Computed values

We ran one-shot HSE06 on r²SCAN+rVV10 orbitals and geometries on a vacuum-separated HfO2 (001) slab containing 6 cation layers and constructed from the monoclinic structure (space group P21/c) (equilibrium in-plane lattice, per-area values based on the as-cut area, adsorbate-free) (remark: this method missed its lab check; the k-mesh can miss a band edge) and found that its ionisation energy from the bulk band edge (mean of both faces) is 8.79 eV.
When a slab model of the orthorhombic Pca21 Hf0.5Zr0.5O2 (111) surface (free-standing, 5 cation layers) (Ps along c, interleaved Hf and Zr atomic layers, double-sided HCl adsorption, 1 per side per 45 Å² cell) is calculated with r²SCAN+rVV10 (remark: not checked against measurements; sensitive to the arrangement of H; the k-mesh can miss a band edge), the ionization energy at the positive polar face is 6.25 eV, the ionization energy of the negative polar surface is 7.84 eV, the EA of the positively polarized surface is 3.30 eV, the electron affinity (negative polarization face) is 4.90 eV and the theoretical band gap Eg (counting any surface states) is 3.0 eV.
When a slab model of the orthorhombic Pca21 ZrO2 (111) surface (free-standing, 5 cation layers) (polar c axis, 1 O replaced with Cl (2 Cl per O) on each face of a 46 Å² surface cell) is calculated with one-shot HSE06 on r²SCAN+rVV10 orbitals and geometries (remark: not checked against measurements; it may have no barrier to the lower form; only metastable; the k-mesh can miss a band edge), the ionization energy at the positive polar face is 7.03 eV, the ionization energy of the negative polar surface is 8.62 eV, the EA of the positively polarized surface is 2.99 eV, the electron affinity (negative polarization face) is 4.59 eV and the theoretical band gap Eg (counting any surface states) is 4.0 eV.
We ran r²SCAN+rVV10 on an unsupported 6-cation-layer slab model of the rutile (P42/mnm) TiO2 (101) surface (cell: 2×1, cell area: 50 Å², HF uptake: 5 per face per cell) (remark: the same calculation in HSE06 missed its lab check; some molecules are loosely bound and turn easily; sensitive to the arrangement of H; the k-mesh can miss a band edge) and found that its ionisation energy from the bulk band edge (mean of both faces) is 7.61 eV.
When a freestanding ZnO thin film with (0001) orientation and 3 cation layers derived from the wurtzite structure (P63mc) ((2×2) surface cell of 36 Å², F⁻ added to the positive face and H⁺ to the negative face, 2 of each) is calculated with r²SCAN+rVV10 (remark: not checked against measurements; sensitive to the arrangement of H; the k-mesh can miss a band edge), the ionization energy at the positive polar face is 6.78 eV, the ionization energy of the negative polar surface is 5.01 eV, the EA of the positively polarized surface is 5.02 eV, the electron affinity (negative polarization face) is 3.25 eV and the theoretical band gap Eg (counting any surface states) is 1.8 eV.
We ran r²SCAN+rVV10 on a substrate-free cubic CeO2 film (Fm-3m fluorite phase, (111) orientation, 5 cation layers) (without adsorbed species) (remark: not checked against measurements; the k-mesh can miss a band edge) and found that its ionisation energy I (mean of top and bottom faces) is 6.61 eV, its electron affinity referenced to the mean vacuum level of the two surfaces is 4.47 eV and its theoretical band gap Eg (counting any surface states) is 2.1 eV.
We ran one-shot HSE06 on r²SCAN+rVV10 orbitals and geometries on a freestanding HfO2 membrane with (101) faces and 6 cation layers, derived from the tetragonal P42/nmc polymorph (Miller indices referred to a 3.6 × 3.6 × 5.2 Å cell, clean surfaces, 2 La substituting for Hf and 1 O vacancy per 45 Å² cell, dopants in the central layers) (remark: not checked against measurements; includes the doped film's leaving its phase; the k-mesh can miss a band edge) and found that its IP (surface with the higher vacuum level) is 7.65 eV, its ionization potential (IP) at the face with the lower vacuum level is 7.17 eV, its electron affinity χ on the side with the higher vacuum level is 2.19 eV, its EA (lower-vacuum-level face) is 1.71 eV and its theoretical band gap Eg (counting any surface states) is 5.5 eV.